Formula & Space group & System & Functional & Remark & Result \\
\hline
single Ru atom adsorbed on a suspended 2H-MoSe2 monolayer & - & - & rev-vdW-DF2 & - & ground-state charge for electron chemical potential at midgap 0.00 e \\
reaction Ru(PhEt)(chd)(g) → Ru(s) + PhEt(g) + C6H6(g) + H2(g) & - & PhEt: ethylbenzene, chd: 1,3-cyclohexadiene & RPBE//rev-vdW-DF2 & this method missed its lab check, putting depositions too far uphill & reaction energy (electronic) -1.39 eV; ΔG at 200 °C with each gas at 1 bar -3.07 eV; ΔG at 300 °C with each gas at 1 bar -3.37 eV; ΔG at 400 °C with each gas at 1 bar -3.67 eV \\
F* on clean Pt(111) & - & surface coverage 0.94 /nm² & RPA@PBEsol//r2SCAN+rVV10 & not checked against measurements & E_ads (negative for stable adsorption) -2.25 eV \\
N vacancy near the interface of Si3N4 on the polar faces of GaN & - & GaN(000-1)/a-Si3N4, N face, interface 2, 5.3 Å into a-Si3N4, site coordinated by 3 Si, Fermi energy at the GaN valence-band edge, vs. N2 molecules & r²SCAN & one site in one model; includes a wider rearrangement of the stack; the defect moves or rebonds away from this site; not checked against measurements & ΔHf (q = +1) 1.43 eV \\
gas-phase dissociative electron attachment e⁻ + Si(iBu)F2 → Si(iBu)F + F⁻ & - & - & CCSD(T)//ωB97X-D3(BJ) & not checked against measurements & reaction threshold energy from thermochemistry at 0 K 1.81 eV \\
beta-Ga2O3 & C2/m, monoclinic & N_O-H_i associate, charge 0, on the O site with 3 Ga at 1.84 to 1.94 Å, atom: O with 3 Ga at 1.86 to 1.98 Å, 1.7 Å from the defect & PBEsol ΔSCF on r2SCAN geometries & such values missed their lab check & O 1s XPS chemical shift vs. the equivalent site in the defect-free crystal 0.22 eV; O 1s BE shift referenced to the mean over O sites in the pristine host 0.33 eV \\
clean (110) surface of tungsten & - & (cyclopentadienyl)tris(dimethylamido)zirconium adsorbed, 1.13 nm² supercell & rev-vdW-DF2//r2SCAN+rVV10 & this method missed its lab check on desorption; crowded by its periodic images; the adsorbed molecule has a nearly broken bond & adsorption energy for molecular (undissociated) adsorption, negative if favourable -3.67 eV \\
cubic Al3Sc & Pm-3m, cubic & point defect Mn_Al & optB86b-vdW on r2SCAN geometries & - & atomic magnetic moment of manganese 2.79 Bohr magnetons \\